r²SCAN predicts that Ba2AuZn2 (C2/m) has a formation energy of -0.4 eV/atom.

HSE gives Nd2Cu(SO4)2(TeO3)2 (P-1) (remark: 4f levels left out) a calculated band gap of 4.4 eV.

r2SCAN+U predicts that Co2FeGeO6 (R3) has an electron effective mass of 17.00 m_e.

r2SCAN+rVV10 gives ScHfTe4 (P2/m) a reflectance (450 nm) of 29 %, a reflectance (550 nm) of 44 %, a reflectance (633 nm) of 42 % and a reflectance (650 nm) of 41 %.

r²SCAN predicts that Hf2ZrTiN4 (P2/m) has a mean Bader charge (Hf) of 2.11 e, a mean Bader charge (Zr) of 1.97 e, a mean Bader charge (Ti) of 1.71 e and a mean Bader charge (N) of -1.97 e.

r2SCAN+rVV10 gives Ba2GaSbN (P21/m) a unscreened plasma energy of free electrons of 2.16 eV, a least unscreened plasma energy over polarisations of 1.03 eV, a lowest plasmon of 0.92 eV, a width of clear window above plasmon of 0.00 eV, a sunlight absorbed by an opaque piece of 69 % and a daylight through a 10 nm film of 49 %.

r²SCAN gives ScHf2Zn3 (P4/mmm) a resistivity times mean free path along worst axis of 22.2 ×10⁻¹⁶ Ω m².

r²SCAN gives Ba2LaTeO6 (C2/m) a field gradient Vzz (Ba) of -6.19 ×10²¹ V/m², a field gradient's asymmetry (Ba) of 0.66, a quadrupole coupling size (Ba) of 35.3 MHz, a highest NQR line (Ba) of 18.9 MHz, a field gradient Vzz (La) of -3.63 ×10²¹ V/m² and a field gradient's asymmetry (La) of 0.67.

r2SCAN+rVV10 predicts that Y3NiTe (C2/m) has a bulk modulus of 60 GPa.

r2SCAN+rVV10 gives CaBi2O4 (C2/m) a hole mass (at 24° from the normal to the ab plane) of 1.5 m_e, a hole mass (along b) of 4.3 m_e and a hole mass (at 24° from a) of 6.4 m_e.

r2SCAN+rVV10 gives Rb3CuMg2Cl9 (C2/m) a distance to the next valence band of its spin of 0.35 eV.

r2SCAN+U predicts that quadruple perovskite CeCu3Fe4O12 has a states at the Fermi level of 0.30 per eV per atom.